Compound; Symmetry; Theory; Result
Ga6 Mn1; P21/m; r2SCAN; "nearest-neighbour Mn–Ga distance 2.45 Å; closest Ga–Ga contact distance 2.58 Å"
BaCuIn2Sn; I4mm; r2SCAN; "nearest-neighbour Cu–Sn distance 2.64 Å; nearest-neighbour Cu–In distance 2.71 Å; nearest-neighbour Ba–Sn distance 3.54 Å"
Mo2 Nb1 V1; Fm-3m; r2SCAN; "nearest-neighbour Nb–Mo distance 2.72 Å; nearest-neighbour V–Mo distance 2.72 Å"
Cu1 Fe1 Hf1 Zr1; F-43m; r2SCAN; "nearest-neighbour Hf–Fe distance 2.78 Å; nearest-neighbour Zr–Cu distance 2.78 Å"
Co1 La2 P3 Rh4; P-4m2; r2SCAN; "nearest-neighbour Rh–P distance 2.38 Å; nearest-neighbour Co–Rh distance 2.41 Å; nearest-neighbour La–P distance 3.16 Å"
Au3 Sn4; C2/m; r2SCAN; "nearest-neighbour Au–Sn distance 2.77 Å; closest Au–Au contact distance 2.82 Å"
Y2Ir4ZnSi3; P-4m2; r2SCAN; "nearest-neighbour Ir–Si distance 2.34 Å; nearest-neighbour Ir–Zn distance 2.46 Å; nearest-neighbour Y–Ir distance 3.11 Å"
Hf3 N2 Sc1; P-3m1; r2SCAN; "nearest-neighbour Hf–N distance 2.24 Å; nearest-neighbour Sc–N distance 2.26 Å"